Calculated properties

PdGeS (Pca2₁), -0.75% biaxial strain in the (010) plane; GGA-PBEsol; median energy of the optical transitions 2.283 eV; energy relative to the unstrained cell 1.758 meV/atom; mean in-plane stress, positive in tension -2.138 GPa
Mg₃SSe₂ (P3m1); GW (G0W0 from r2SCAN); computed band gap 4.47 eV
hafnium zirconium tantalum sulfide HfZrTaS₆, 2D sheet, -1.2% biaxial strain in its plane; HSE; computed band gap 0.00 eV
L12 TiPd₃; HSEsol; density of states within about 0.2 eV of the Fermi level 0.241 states/eV per atom; mean Fermi velocity 4.490 10⁵ m/s